DFT results

HgPo [Fm-3m] was studied in linear response in PBEsol, where its electron-phonon coupling constant λ equals 1.25. trigonal Ba₂Pd₄Sb₂Te [P3̄m1] was studied in DFT (r2SCAN), where its width of the spectral range with hyperbolic behavior equals 0.44 eV, its chroma C* equals 11, its L* value equals 67, its a* (+ red, − green) equals 7, its color coordinate b* equals 8 and its minimum plasma energy over polarizations equals 0.36 eV.